V_O–S complex near the a-La₂O₃/a-SiO₂ interface, 1.8 angstroms inside the La₂O₃ (amorphous) from interface 1 by HISS (remark: one site in one model; one charge is only metastable; the glass itself may hold the carrier; the defect moves or rebonds away from this site; includes a wider rearrangement of the stack; its depth differs with its charge; a broken-symmetry spin state; the same calculation in HSE06 missed its lab check) -> thermodynamic transition level ε(0/-2) relative to the valence band maximum of amorphous La₂O₃ 5.45 eV
vacant O site near the boundary between non-crystalline La₂O₃ and non-crystalline HfO₂, interface 2, depth 5.2 Å into a-HfO₂, 3 hafnium neighbors by DFT-HSE06 (remark: one site in one model; includes a wider rearrangement of the stack; not converged with the cell's size; a lower structure may be missing; this method missed its lab check) -> thermodynamic transition level ε(+2/0) relative to the valence band maximum of amorphous La₂O₃ 3.65 eV, EC − Et (+2/0, a-La₂O₃) 1.07 eV, thermodynamic transition level ε(+2/0) relative to the valence band maximum of amorphous HfO₂ 4.40 eV, EC − Et (+2/0, a-HfO₂) 1.15 eV